Formula  Symmetry  Theory  Result
Y₄C₂SbP  P6̄m2  PET-OMat-S (machine-learned potential)  softest optical mode frequency at q = 0 (negative if unstable) 50.20 cm^-1
MgZn₃F₈  Immm  SevenNet-l3i5+D3(BJ) (machine-learned potential)  V/N 12 Å³ per atom
MgInBr₂Cl  P4/mmm  BEEF-vdW  calculated Eg 3.0 eV
CaCd₅As₄  P3̄m1  DFT (PBEsol)  B0 58 GPa